reaction Co(tmeda)Cl2* → Co(CH3N(CH3)CH2CHN(CH3)CH3)Cl2* + H* on Si-terminated CoSi2(111) precovered with 8.1 Cl per nm², 1.49 nm² cell, tmeda: tetramethylethylenediamine
functional: harmonic transition-state theory on rev-vdW-DF2
remark: this method missed its lab check on clean surfaces' barriers; the surface itself rearranges; the barrier may be far too high, as the path may not begin at the reactant's lowest pose; may be too fast, as any rise to the separated fragments isn't counted
log10 of the forward rate constant in s⁻¹ (200 °C): -10.8
log10 of the forward rate constant in s⁻¹ (300 °C): -6.7
log10 of the forward rate constant in s⁻¹ (400 °C): -3.8

amorphous InGaO_x (In/Ga = 3/1), In atom (bonded to 6 O; 3.39 Å from the defect) at an O vacancy holding two H (charge 0; as two H on metals; the missing O was bonded to 3 In and 1 Ga; nearest metals Ga at 2.1 Å, In at 2.2 Å, In at 2.2 Å, In at 2.3 Å and In at 3.6 Å)
functional: r²SCAN
remark: such values missed their lab check, which had only other elements; a learned potential made the glass
quadrupole coupling C_Q of ¹¹⁵In: 241 MHz
field-gradient asymmetry η: 0.54

theta-aluminium oxide, V_O–N_O complex, charge 0, spin 1/2, on the O site with 3 Al at a mean 1.83 Å and the O site with 4 Al at a mean 1.93 Å, about Cs symmetry, nucleus: Al with 3 O at 1.75 to 1.78 Å, with the most spin
functional: PBEsol on HSE06 geometries
remark: this charge is never the stable one
quadrupole coupling eQVzz/h of ²⁷Al: 7.46 MHz
net spin on the atom (in its Voronoi cell): 0.448 electrons

α-cristobalite SiO2(101) with 4.9 F atoms per nm², ligand transfer F* + B(OCH3)3 → OCH3* + BF(OCH3)2, which hands OCH3 to a top Si atom (originally bonded to 3 O and 1 F), 1.63 nm² surface cell
functional: r²SCAN+rVV10
zero-point correction to the activation barrier (from the adsorbed state): 0.00 eV
zero-point correction to the transition-state energy (relative to the separated reactants): 0.00 eV
zero-point correction to the adsorption energy before reaction: 0 eV
zero-point correction to the reaction energy (from the separated reactants to the separated products): -0.01 eV